Simulation summary

formula & space group & system & theory & result \\
\hline
monoclinic tungsten gallium aluminum germanide W$_{3}$GaAl$_{3}$Ge$_{2}$ & C2, no. 5 & neutral Al monovacancy (VAl) (next to 3 Ga, 2 Ge and 5 W), 27-atom supercell, referenced to the pure elements & r2SCAN & defect formation enthalpy ΔH$_{f}$ 2.9 eV \\
monoclinic ZnAl$_{3}$ intermetallic & C2/m, no. 12 & (010) face, d$_{slab}$ = 4.2 Å & LDA & calculated E$_{gap}$ 0.0 eV \\